DFT results

Q: What does r2SCAN give for La3MnGaSe7 (P63, #173) (remark: not the ground state)?
A: The theoretical largest gap near EF is 1.533 eV and the theoretical electronic gap between occupied and empty levels is 1.533 eV.

Task: estimate the r2SCANh result for Na2SrPbCl6 (R3, #146).
Answer: theoretical largest gap near EF 5.460 eV and theoretical electronic gap between occupied and empty levels 5.460 eV

Task: estimate the HSE06 result for Zn4AuP7 (P1, #1) (intermediate pair configuration).
Answer: theoretical largest gap near EF 0.438 eV and theoretical electronic gap between occupied and empty levels 0.438 eV

Q: What does DSH give for KICl2 (P63/mmc, #194)?
A: The theoretical largest gap near EF is 5.101 eV and the theoretical electronic gap between occupied and empty levels is 5.101 eV.

Task: estimate the HSE06 result for the Ga_Cd defect (site 2 of 4) in Cd4Zn2S3Te3 (P3m1, #156) (1 out of 12).
Answer: theoretical largest gap near EF 0.309 eV and theoretical electronic gap between occupied and empty levels 0.000 eV

Q: What does r2SCANh give for Li2HgSnTe4 (I-42m, #121)?
A: The theoretical largest gap near EF is 1.312 eV and the theoretical electronic gap between occupied and empty levels is 1.312 eV.

Task: estimate the HSE06 result for the S_Se defect (site 6 of 6) in ordered Mg0.375Cd0.625Se (Pm, #6) (1 out of 16).
Answer: theoretical largest gap near EF 2.294 eV and theoretical electronic gap between occupied and empty levels 2.294 eV

Task: estimate the HSE06 result for the Ge_Ga defect (site 1 of 2) in CaGa4O7 (C2/c, #15) (1 out of 8).
Answer: theoretical largest gap near EF 3.988 eV and theoretical electronic gap between occupied and empty levels 0.000 eV

Q: What does mBJ give for Ru substituting for Sn in Sn6SiO8 (I-4m2) (1 in 12)?
A: The theoretical largest gap near EF is 1.053 eV and the theoretical electronic gap between occupied and empty levels is 1.053 eV.

Q: What does DD-RSH-CAM give for the P_Sb defect (next to 2 Al and 2 Ga) in Ga5AlAs4Sb2 (Pmm2, #25) (x_P = 12.5%) (remark: doubtful: the k-mesh, or the interpolation on it, may be too coarse)?
A: The theoretical largest gap near EF is 1.031 eV and the theoretical electronic gap between occupied and empty levels is 1.031 eV.

Q: What does HSE06 give for a neutral Ge-on-In antisite in ZnIn2GeO6 (C2/m) (40-atom cell)?
A: The theoretical largest gap near EF is 2.118 eV and the theoretical electronic gap between occupied and empty levels is 0.000 eV.

Task: estimate the HSE06 result for Si substituting for In (site 4 of 4) in ScIn4N5 (Cm) (1 in 12).
Answer: theoretical largest gap near EF 1.438 eV and theoretical electronic gap between occupied and empty levels 0.000 eV